Simulation summary

Compound; Symmetry; System; Method; Result; measured
zinc-blende GaP; F-43m; (110) surface, 11.7 Å film; WC; surface energy 0.9 J/m²; surface energy 1.9 J/m² (zinc-blende, (110) face)
ordered HgS0.5Te0.5(11-20); No. 156; 4.4 Å film; DFT-PBEsol; ionization potential 5.4 eV; -
Zr4CN3; No. 65; -; DFT-PBE; density of states within about 0.4 eV of the Fermi level 0.290 states/eV per atom; -
TaW3C4; No. 25; O-for-C substitution (next to 2 Ta and 4 W), 1 in 16; DFT-PBEsol; density of states within about 0.4 eV of the Fermi level 0.239 states/eV per atom; -